DFT results

crystal & space group & system & method & remark & result \\
\hline
Ge$_3$Si$_3$N$_8$ & P$\bar{6}$, hexagonal & -1% axial strain in the [11$\bar{2}$0] direction & PET-MAD-S 1.6+D3(BJ) (machine-learned potential) & - & E$_{strained}$ − E$_{unstrained}$ 1.012 meV atom⁻¹; σ$_{uniaxial}$ (tensile > 0) -2.776 GPa \\
In$_2$Fe$_3$ & R$\bar{3}$m, rhombohedral & ε$_{biax}$ = +1% in the (0001) plane, all other strains zero & PET-OMat-S (machine-learned potential) & - & E$_{strained}$ − E$_{unstrained}$ 2.301 meV atom⁻¹; average in-plane stress (tensile positive) 2.214 GPa \\
Sr2GaTaO6 & I4/m & -3% uniaxial strain along [001], other dimensions held & PET-OMat-S (machine-learned potential) & - & E$_{strained}$ − E$_{unstrained}$ 10.41 meV atom⁻¹; σ$_{uniaxial}$ (tensile > 0) -9.239 GPa \\
In$_2$GaAlN$_4$ & #8 & biaxially strained by +2.4% in the (001) plane, cell otherwise fixed & PET-OMat-S (machine-learned potential) & - & E$_{strained}$ − E$_{unstrained}$ 15.43 meV atom⁻¹; average in-plane stress (tensile positive) 7.267 GPa \\
CdAs$_2$ & I4$_1$22, tetragonal & (001) biaxial strain, ε = +2% & PBEsol & - & E$_{strained}$ − E$_{unstrained}$ 3.330 meV atom⁻¹; average in-plane stress (tensile positive) 1.177 GPa \\
B1 YN & - & -1.5% axial strain in the [110] direction & LDA & - & E$_{strained}$ − E$_{unstrained}$ 3.207 meV atom⁻¹; σ$_{uniaxial}$ (tensile > 0) -4.963 GPa \\
GaInPAs & Cm, monoclinic & +1.5% axial strain in the [010] direction & PBEsol & - & E$_{strained}$ − E$_{unstrained}$ 1.525 meV atom⁻¹; σ$_{uniaxial}$ (tensile > 0) 1.397 GPa \\
GeTe & - & freestanding sheet, -1% in-plane biaxial strain & r2SCAN & - & E$_{strained}$ − E$_{unstrained}$ 1.553 meV atom⁻¹; average in-plane stress (tensile positive) -0.512 N/m \\
ScGe$_2$NbO$_6$ & Amm2, orthorhombic & ε$_{biax}$ = -3% in the (001) plane, all other strains zero & PET-MAD-S 1.6 (machine-learned potential) & - & E$_{strained}$ − E$_{unstrained}$ 21.46 meV atom⁻¹; average in-plane stress (tensile positive) -9.032 GPa \\
MoSeTe & - & sheet, +4.8% biaxial strain in its plane & MACE-MPA-0 (machine-learned potential) & - & E$_{strained}$ − E$_{unstrained}$ 50.70 meV atom⁻¹; average in-plane stress (tensile positive) 4.619 N/m \\
beta-Li$_3$PO$_4$ & - & +1.6% axial strain in the [001] direction & MACE-MPA-0 (machine-learned potential) & - & E$_{strained}$ − E$_{unstrained}$ 0.948 meV atom⁻¹; σ$_{uniaxial}$ (tensile > 0) 1.861 GPa \\
Be2MgZn2O5 & Cm & +3% biaxial strain in the (001) plane & CHGNet 0.3.0 (machine-learned potential) & - & E$_{strained}$ − E$_{unstrained}$ 7.207 meV atom⁻¹; average in-plane stress (tensile positive) 3.798 GPa \\
L10 GaTi & - & (001) biaxial strain, ε = +0.8% & SevenNet-0 (machine-learned potential) & - & E$_{strained}$ − E$_{unstrained}$ 0.713 meV atom⁻¹; average in-plane stress (tensile positive) 0.874 GPa \\
Sr$_2$H$_3$I & P$\bar{3}$m1, trigonal & -1% axial strain in the [1$\bar{1}$00] direction & PET-OMat-S (machine-learned potential) & - & E$_{strained}$ − E$_{unstrained}$ 0.211 meV atom⁻¹; σ$_{uniaxial}$ (tensile > 0) -0.438 GPa \\
Hg2SSe & P3m1 & -2.4% biaxial strain in the (0001) plane & r2SCAN & - & E$_{strained}$ − E$_{unstrained}$ 8.570 meV atom⁻¹; average in-plane stress (tensile positive) -1.996 GPa \\
AlBiO$_3$ & R3m, rhombohedral & (0001) biaxial strain, ε = -2.4% & PBEsol & - & E$_{strained}$ − E$_{unstrained}$ 16.66 meV atom⁻¹; average in-plane stress (tensile positive) -10.33 GPa \\
MoW$_2$O$_9$ & Cmmm, orthorhombic & -2.25% axial strain in the [010] direction & PBEsol & - & E$_{strained}$ − E$_{unstrained}$ 8.904 meV atom⁻¹; σ$_{uniaxial}$ (tensile > 0) -8.153 GPa \\
GeSi$_5$N$_8$ & Pm, monoclinic & -3% axial strain in the [010] direction & PET-OMAD-S (machine-learned potential) & - & E$_{strained}$ − E$_{unstrained}$ 14.13 meV atom⁻¹; σ$_{uniaxial}$ (tensile > 0) -14.15 GPa \\
Ti$_2$BaKO$_6$ & P4/mmm, tetragonal & (001) biaxial strain, ε = +1.6% & SevenNet-0 (machine-learned potential) & - & E$_{strained}$ − E$_{unstrained}$ 5.070 meV atom⁻¹; average in-plane stress (tensile positive) 3.929 GPa \\
RuWO5 & I4mm & +2.25% shear strain between [100] and [001] & PET-OMat-S (machine-learned potential) & - & E$_{strained}$ − E$_{unstrained}$ 0.524 meV atom⁻¹; τ$_{shear}$ 0.384 GPa \\
TlZnGd & P6$_3$/mmc, hexagonal & ε$_{biax}$ = +1.6% in the (0001) plane, all other strains zero & SevenNet-0 (machine-learned potential) & - & E$_{strained}$ − E$_{unstrained}$ 5.031 meV atom⁻¹; average in-plane stress (tensile positive) 2.006 GPa \\
AlSc$_3$N$_4$ & Pm, monoclinic & (010) biaxial strain, ε = -3% & PBEsol & doubtful: it includes the strain energy of another functional's geometry & E$_{strained}$ − E$_{unstrained}$ 1.341 meV atom⁻¹ \\
Nb$_2$O$_5$ & Pmm2, orthorhombic & (010) biaxial strain, ε = -0.5% & SevenNet-0 (machine-learned potential) & - & E$_{strained}$ − E$_{unstrained}$ 0.910 meV atom⁻¹; average in-plane stress (tensile positive) -2.235 GPa \\
Cd$_3$Br$_4$Cl$_2$ & P$\bar{1}$, triclinic & ε$_{biax}$ = -3.6% in the (100) plane, all other strains zero & r²SCAN+D3(BJ) & - & E$_{strained}$ − E$_{unstrained}$ 19.70 meV atom⁻¹; average in-plane stress (tensile positive) -3.130 GPa \\
rock-salt PbTe & - & ε$_{biax}$ = +2.4% in the (111) plane, all other strains zero & GFN1-xTB (tight binding) & - & E$_{strained}$ − E$_{unstrained}$ 21.43 meV atom⁻¹; average in-plane stress (tensile positive) 4.513 GPa \\
Pb2SnSeTe2 & Cm & -0.75% biaxial strain in the (100) plane & r2SCAN & - & E$_{strained}$ − E$_{unstrained}$ 0.607 meV atom⁻¹; average in-plane stress (tensile positive) -0.377 GPa \\
Co$_3$Ti$_3$Ge$_2$Si & P$\bar{6}$, hexagonal & (0001) biaxial strain, ε = -1% & SevenNet-0 (machine-learned potential) & - & E$_{strained}$ − E$_{unstrained}$ 1.381 meV atom⁻¹; average in-plane stress (tensile positive) -1.683 GPa \\
NbTaSe$_8$ & P422, tetragonal & (001) biaxial strain, ε = -0.75% & PET-OMAD-S (machine-learned potential) & - & E$_{strained}$ − E$_{unstrained}$ 1.019 meV atom⁻¹; average in-plane stress (tensile positive) -1.009 GPa \\
CoPtSi$_2$ & Pmc2$_1$, orthorhombic & +1.2% axial strain in the [100] direction & PET-OMat-S (machine-learned potential) & - & E$_{strained}$ − E$_{unstrained}$ 0.540 meV atom⁻¹; σ$_{uniaxial}$ (tensile > 0) 1.099 GPa \\
TaNbP2 & Pc & +1.5% biaxial strain in the (001) plane & PBEsol & - & E$_{strained}$ − E$_{unstrained}$ 8.837 meV atom⁻¹; average in-plane stress (tensile positive) 6.148 GPa \\
TiRb$_3$F$_7$ & P4/mbm, tetragonal & (001) biaxial strain, ε = +1% & PBE & - & E$_{strained}$ − E$_{unstrained}$ 0.046 meV atom⁻¹; average in-plane stress (tensile positive) 0.300 GPa \\
Sn$_8$CuAu & C222, orthorhombic & -2% axial strain in the [100] direction & PBEsol & - & E$_{strained}$ − E$_{unstrained}$ 1.600 meV atom⁻¹; σ$_{uniaxial}$ (tensile > 0) -1.161 GPa \\